Calculated properties

According to r²SCAN+rVV10, octafluorocyclobutane adsorbed on a free monolayer of h-BN (non-dissociative adsorption, θ = 0.74 nm⁻²) has a nearest nonbonded approach of adsorbate F to surface B of 3.00 Å.